crystal  system  functional  remark  quadrupole coupling C_Q of ⁶⁷Zn [MHz]
amorphous oxide of Ga and Zn in the atomic ratio 1:2  Zn atom (bonded to 4 O at 1.91 to 2.12 Å) (the lower in coupling of 2 such), defect-free, quenched sample 7  LAK on r2SCAN geometries  such values missed their lab check; a learned potential made the glass  -24.7